## Cl replacing Cu at the (211) twin in θ CuAl<sub>2</sub>, 1 solute atom per 0.74 nm²
PBEsol results
remark: not checked against measurements; the solute relaxes over 1 Å off that site
segregation energy from a substitutional site in bulk CuAl2 (negative if bound) (most stable site): -0.74 eV